rhombohedral MgHgTe2 (space group R3m) by HSE06+D3 -> formation enthalpy -0.57 eV per atom
orthorhombic GdNiC2 (space group Amm2) by DFT-r2SCAN -> elastic shear modulus 100 GPa, elastic modulus (E) 248 GPa
monoclinic Y12Bi3PaO28 (space group C2/m), (40-1)-oriented surface by DFT-r2SCAN -> E_surf 0.96 J/m2
rhombohedral CaY (space group R-3m) by r2SCAN+rVV10 -> bulk modulus K 29 GPa
WMoNiP3 (space group C2/m), (100) surface by RPBE -> DFT (RPBE) adsorption energy for H* -0.38 eV, DFT (RPBE) adsorption energy for N* 0.09 eV, RPBE adsorption energy difference E_ads(H) − E_ads(N) -0.467 eV
monoclinic LaC2BrO6 (space group C2/c) by r2SCAN+rVV10 -> formation enthalpy -1.90 eV per atom
GdI2 (space group P63/mmc) by r2SCAN+rVV10 -> formation enthalpy -1.53 eV per atom
orthorhombic LaMg10Pd2 (space group Fmmm), neutral V(Pd) defect by DFT-r2SCAN -> vacancy-induced change in total magnetic moment 0.00 μ_B